DFT results

We ran DFT-r2SCAN on Hf on Si's site near the interface of monoclinic HfO2(001) on amorphous SiO2 (1.6 Å into the amorphous SiO2 from interface 2, at a site bonded to 4 O) (remark: one site in one model; shallow levels aren't counted) and found that its stable charge across the gap of monoclinic HfO2 is 0.00 e.